Calculated properties

PBEsol predicts that Cu2 Y3 (space group Cmmm) has an electronic density of states near the Fermi level (within about 0.2 eV) of 1.021 states/eV per atom, a GH of 21.32 GPa, an E_Hill of 57.35 GPa, a VRH Poisson's ratio of 0.345, a polycrystalline longitudinal sound velocity of 3.973 km/s and an aggregate shear-wave velocity VS of 1.934 km/s.